Calculated properties

Formula & Space group & Case & Method & Remark & Result & measured \\
\hline
hexagonal MnAs & - & - & r²SCAN & - & single-axis rms displacement u_rms (Mn, 298 K) 0.088 Å; single-axis rms displacement u_rms (As, 298 K) 0.085 Å & - \\
orthorhombic Ag2GeTe3 & Cmc21 & T = 300 K & r2SCAN+rVV10 & - & frequency at 50% cumulative lattice thermal conductivity for 100 nm grains 30 cm-1; frequency at 90% cumulative lattice thermal conductivity for 100 nm grains 83 cm-1 & - \\
monoclinic Cu2In2Te3S & C2 & p-type carriers & r2SCAN + spin-orbit coupling & The undoped crystal's own electrons and holes change the coefficient by 10 μV/K or more up to 10¹⁸ per cm³ at 600 K and up to 10¹⁹ at 900 K, and the second set's often at heavier doping and lower temperature too. Those values, of which some even have their sign reversed, hang on the gap, and on giving electrons and holes the same relaxation time. r2SCAN usually makes a gap too narrow. HSE06 gives these bands a gap of 0.85 eV & thermopower S with 1e+18 carriers/cm³ at 300 K 453 μV/K; thermopower S with 1e+19 carriers/cm³ at 300 K 267 μV/K; thermopower S with 1e+20 carriers/cm³ at 300 K 119 μV/K; thermopower S with 1e+21 carriers/cm³ at 300 K 46 μV/K & - \\
trigonal Nb10Ge7 & P-31m & - & r²SCAN & - & ħω_p 2.7 eV; rms electron speed at EF 0.30 ×10⁶ m/s; ω_log 17 meV; coupling-weighted RMS phonon energy 20 meV; product λ⟨ω²⟩ of electron-phonon coupling strength and mean-square phonon energy 210 meV²; phonon energy ħω where cumulative λ(ω) reaches λ/2 17 meV & - \\
orthorhombic Ag2S3 & Fdd2 & n-type conduction & r2SCAN + spin-orbit coupling & The undoped crystal's own electrons and holes change the coefficient by 10 μV/K or more up to 10¹⁸ per cm³ at 900 K, and the second set's often at heavier doping and lower temperature too. Those values hang on the gap, and on giving electrons and holes the same relaxation time. r2SCAN usually makes a gap too narrow. HSE06 gives these bands a gap of 1.71 eV & thermopower S with 1e+18 carriers/cm³ at 600 K -646 μV/K; thermopower S with 1e+19 carriers/cm³ at 600 K -449 μV/K; thermopower S with 1e+20 carriers/cm³ at 600 K -260 μV/K; thermopower S with 1e+21 carriers/cm³ at 600 K -112 μV/K & - \\
tetragonal Th2AlH4 & I4/mcm & n-type conduction & HSE06 + spin-orbit coupling & - & thermopower S with 1e+18 carriers/cm³ at 300 K 4 μV/K; thermopower S with 1e+19 carriers/cm³ at 300 K 4 μV/K; thermopower S with 1e+20 carriers/cm³ at 300 K 4 μV/K; thermopower S with 1e+21 carriers/cm³ at 300 K 3 μV/K & - \\
monoclinic Cs2TlNbS4 & C2/m & - & r2SCAN+rVV10 & - & calculated minimum direct band gap 2.65 eV; calculated band gap with SOC 2.52 eV & - \\
monoclinic Na2Ti3Cl8 & C2/m & - & r2SCAN+U & - & high-frequency edge of the phonon DOS 308 cm-1; highest LO phonon frequency at Γ 308 cm-1; average phonon frequency ⟨ω⟩ 169 cm-1; Debye temperature from the mean lattice vibrational frequency 324 K; largest phonon DOS gap 0 cm-1; zero-point energy (ZPE) 31.4 meV per atom & - \\
tetragonal NbO(PO4) & - & n-type conduction & HSE06 + spin-orbit coupling & - & thermopower S with 1e+18 carriers/cm³ at 300 K -688 μV/K; thermopower S with 1e+19 carriers/cm³ at 300 K -490 μV/K; thermopower S with 1e+20 carriers/cm³ at 300 K -295 μV/K; thermopower S with 1e+21 carriers/cm³ at 300 K -128 μV/K & - \\
cubic BaSrInNbO6 & F-43m & p-type carriers & HSE06 + spin-orbit coupling & - & thermopower S with 1e+18 carriers/cm³ at 900 K 858 μV/K; thermopower S with 1e+19 carriers/cm³ at 900 K 660 μV/K; thermopower S with 1e+20 carriers/cm³ at 900 K 462 μV/K; thermopower S with 1e+21 carriers/cm³ at 900 K 265 μV/K & - \\
triclinic NbS3 & - & T = 300 K & r2SCAN+rVV10 & - & median group velocity of heat-carrying phonons along the direction of lowest thermal conductivity 1.5 km/s; median τ of heat-carrying phonons along the direction of lowest κ 67 ps & - \\
orthorhombic CrAsSe3 & Pnma & - & r2SCAN+rVV10 & - & u_rms(Cr) along a at 298 K 0.099 Å; b-axis RMS displacement of Cr at 298 K 0.079 Å; root-mean-square displacement of chromium along the c axis at 298 K 0.101 Å; u_rms(As) along a at 298 K 0.126 Å; b-axis RMS displacement of As at 298 K 0.104 Å; root-mean-square displacement of arsenic along the c axis at 298 K 0.157 Å & - \\
eta-Mn3N2 & I4/mmm & - & r²SCAN & - & slope of ω(P) for the highest-energy phonon 3.5 cm-1/GPa; mode Grüneisen parameter of the highest-frequency phonon 0.81; minimum mode Grüneisen parameter for frequencies at or above 50 cm-1 0.04; modulus of volume elasticity 147 GPa & - \\
rhombohedral TlIO3 & R3m & p-type carriers & r2SCAN + spin-orbit coupling & - & (S²σ/τ)_max at T = 300 K subject to abs(S) ≥ 100 μV/K 5.1 ×10¹⁰ W/(m K² s) & - \\
cubic Cu3MgScSe4 & P-43m & - & r²SCAN & - & conduction-band Fröhlich electron–phonon coupling constant 0.499; conduction-band polaron binding energy 14 meV; effective mass of the electron polaron 0.31 m_0; Fröhlich coupling constant α for holes 0.971; E_bind of the hole polaron 28 meV; effective mass of the hole polaron 1.4 m_0 & - \\
cubic Mn2Al3 & P4132 & - & r²SCAN & - & slope of ω(P) for the highest-energy phonon 7.0 cm-1/GPa; mode Grüneisen parameter of the highest-frequency phonon 1.65; minimum mode Grüneisen parameter for frequencies at or above 50 cm-1 1.0; modulus of volume elasticity 84 GPa & - \\
tetragonal Mn2CrF6 & P42/mnm & - & r2SCAN+U & has imaginary modes; without LO-TO splitting & ω_max(Γ) 489 cm-1 & - \\
trigonal BaCaMg2Si2 & P-3m1 & - & r²SCAN & - & root-mean-square displacement of silicon along the c axis at 298 K 0.124 Å; rms vibrational amplitude of silicon in a direction perpendicular to c at 298 K 0.090 Å & - \\
Ba3FeS5 & Pnma & - & r2SCAN+rVV10 & without LO-TO splitting & ω_max(Γ) 412 cm-1 & - \\
orthorhombic K2GdF5 & Pnma & - & r²SCAN & - & mean K on-site force constant 48 N/m; mean Gd on-site force constant 282 N/m; mean F on-site force constant 80 N/m & - \\
orthorhombic Co3Pt5 & Cmmm & - & r²SCAN & - & mean Co on-site force constant 113 N/m; mean Pt on-site force constant 202 N/m & - \\
orthorhombic MgGaON & Pca21 & - & r²SCAN & - & maximum longitudinal piezoelectric stress coefficient 1.23 C m⁻²; maximum d33 over all directions 6.5 pC/N; highest shear-mode piezoelectric charge coefficient 9.1 pC/N; unsigned hydrostatic piezo coefficient dh 0.2 pC/N; maximum longitudinal piezoelectric voltage coefficient g33* 77.2 mV m/N; max. thickness-mode k² 6.9 % & - \\
orthorhombic Ba2YCu4O8 & Cmmm & - & r²SCAN & - & average phonon frequency ⟨ω⟩ 281 cm-1; Debye temperature from the mean lattice vibrational frequency 539 K; largest phonon DOS gap 12 cm-1; zero-point energy (ZPE) 52.3 meV per atom; isochoric specific heat capacity (298 K) 0.420 J/g·K & Debye temperature 350 K (calorimetric, low-temperature limit) \\
trigonal CaBe2P2 & P-3m1 & - & r²SCAN & - & wavenumber of the most intense infrared band 465 cm-1; intensity of the strongest IR band 1773 km/mol; combined IR intensity of all vibrational modes 3286 km/mol; highest infrared-active longitudinal optical mode frequency 569 cm-1 & - \\
rhombohedral NiCr2GeO6 & R3 & T = 600 K & r2SCAN+U & - & phonon thermal conductivity 10 W/mK; isotopically pure lattice thermal conductivity 11 W/mK; lattice thermal conductivity including grain-boundary scattering (100 nm grains) 6.7 W/mK; lattice contribution to the thermal diffusivity 2.7 mm²/s; CV/V 3.90 MJ/(m³ K); heat-capacity-weighted relative anharmonic linewidth (% of phonon frequency) 2.0 & - \\
orthorhombic Ba2Sc2O5 & Pbam & T = 300 K & r²SCAN & - & frequency at 50% cumulative lattice thermal conductivity for 100 nm grains 77 cm-1; frequency at 90% cumulative lattice thermal conductivity for 100 nm grains 347 cm-1 & - \\
ZrTiSe4 & P2/m & - & r2SCAN + spin-orbit coupling & The undoped crystal's own electrons and holes change the coefficient by 10 μV/K or more up to 10¹⁹ per cm³ at 300 K, up to 10²⁰ at 600 K and up to 10²⁰ at 900 K, and the second set's often at heavier doping and lower temperature too. Those values hang on the overlap, and on giving electrons and holes the same relaxation time. r2SCAN can close a real gap. HSE06 gives these bands a gap of 0.23 eV & equilibrium electron-hole pair density of the undoped crystal at 300 K 3.2e+19 per cm³; equilibrium electron-hole pair density of the undoped crystal at 600 K 8.4e+19 per cm³; equilibrium electron-hole pair density of the undoped crystal at 900 K 1.7e+20 per cm³ & - \\
Sr3GeO & Pnma & - & r2SCAN+rVV10 & - & slope of ω(P) for the highest-energy phonon 9.8 cm-1/GPa; mode Grüneisen parameter of the highest-frequency phonon 1.34; minimum mode Grüneisen parameter for frequencies at or above 50 cm-1 -0.1; modulus of volume elasticity 51 GPa & - \\
orthorhombic Ho3TaO7 & C2221 & - & r²SCAN & - & elastic stiffness constant C11 196 GPa; elastic stiffness constant C12 83.1 GPa; elastic stiffness constant C13 115 GPa; elastic stiffness constant C22 312 GPa; elastic stiffness constant C23 117 GPa; elastic stiffness constant C33 331 GPa & - \\
MnFeSiO4 & Pnma & at 300 K & r2SCAN+U & - & 50% quantile of the κL-weighted phonon frequency distribution 74 cm-1; 90% quantile of the κL-weighted phonon frequency distribution 208 cm-1 & - \\
monoclinic Ba2GeTe2Se2 & P21/m & - & r2SCAN + spin-orbit coupling & The undoped crystal's own electrons and holes change the coefficient by 10 μV/K or more up to 10¹⁸ per cm³ at 900 K, and the second set's often at heavier doping and lower temperature too. Those values hang on the gap, and on giving electrons and holes the same relaxation time. r2SCAN usually makes a gap too narrow. HSE06 gives these bands a gap of 1.42 eV & S_undoped(600 K) with DOS scattering 423 μV/K; S_undoped(900 K) with DOS scattering 190 μV/K & - \\
tetragonal Li2BaSiSe4 & I-42m & - & r2SCAN+rVV10 & without LO-TO splitting & ω_max(Γ) 416 cm-1 & - \\